Benchmark for HoFe2B2 (I4/mmm)

### Lattice constant a
| source | value | notes |
|---|---|---|
| DFT (PBEsol) | 3.554 Å | calculated |
| experiment | 3.527 Å | ThCr2Si2 type, 298 K |

### Lattice constant c
| source | value | notes |
|---|---|---|
| DFT (PBEsol) | 9.195 Å | calculated |
| experiment | 9.425 Å | ThCr2Si2 type, 298 K |